| formula | symmetry | system | method | result |
|---|---|---|---|---|
| RbNaMgO2 | C2/c | (0 0 1) face, film thickness 6.9 Å | hybrid DFT (HSE06) | mean distance to the nearest neighbour 2.152 Å; distance between the film's outermost nuclei 5.686 Å; shortest distance between two atoms 1.851 Å |
| Nb2V2C3 | C2/m | (0 0 1) face, film thickness 5.0 Å | DFT (r2SCAN) | mean distance to the nearest neighbour 2.025 Å; distance between the film's outermost nuclei 3.240 Å; shortest distance between two atoms 1.926 Å |
| TiNb3C2N2 | I4/mmm | (1 0 0) face, film thickness 10.9 Å | DFT (r2SCAN) | mean distance to the nearest neighbour 2.134 Å; distance between the film's outermost nuclei 9.096 Å; shortest distance between two atoms 2.053 Å |
| Mn2Fe5Co | I4mm | (1 0 0) face, film thickness 5.9 Å | DFT (PBEsol) | mean distance to the nearest neighbour 2.369 Å; distance between the film's outermost nuclei 3.982 Å; shortest distance between two atoms 2.338 Å |
| Ti5Pd | Cmmm | (100) surface, 4.4 Å film | DFT (r2SCAN) | mean distance to the nearest neighbour 2.620 Å; distance between the film's outermost nuclei 2.416 Å; shortest distance between two atoms 2.529 Å |
| CaAg2S2 | P-3m1 | (11-20) face, film thickness 10.3 Å | hybrid DFT (HSE06) | mean distance to the nearest neighbour 2.620 Å; distance between the film's outermost nuclei 8.509 Å; shortest distance between two atoms 2.552 Å |
| USbAsO6 | Cm | 2D form, number of layers: 2 | r²SCAN+D3(BJ) | mean distance to the nearest neighbour 1.852 Å; height between the outermost atoms 8.126 Å; mean spacing of the layers 4.870 Å |
| Sc4RhPd2Ga | R-3m | (10-10) surface, 4.0 Å film | DFT (r2SCAN) | mean distance to the nearest neighbour 2.594 Å; distance between the film's outermost nuclei 2.765 Å; shortest distance between two atoms 2.454 Å |
| TaNb11 | - | thin (001)-oriented layer, approx. thickness 15 Å, W instead of the outermost Nb | DFT (PBEsol) | mean distance to the nearest neighbour 2.733 Å; height between the outermost atoms 12.52 Å; distance from a replaced site to the nearest atom of the rest of the film 2.606 Å |
| CaPtSi | P2_13 | (0 0 1) face, film thickness 12.6 Å | DFT (r2SCAN) | mean distance to the nearest neighbour 2.557 Å; distance between the film's outermost nuclei 11.60 Å; shortest distance between two atoms 2.272 Å |
| AuZn2Ga | P4/mmm | (1 1 0) face, film thickness 12.3 Å | DFT (r2SCAN) | mean distance to the nearest neighbour 2.578 Å; distance between the film's outermost nuclei 10.16 Å; shortest distance between two atoms 2.547 Å |
| MnO2 | - | (001) film, about 10 Å thick, with S for the outermost O | DFT (PBEsol) | mean distance to the nearest neighbour 1.900 Å; height between the outermost atoms 11.75 Å; distance from a replaced site to the nearest atom of the rest of the film 2.202 Å |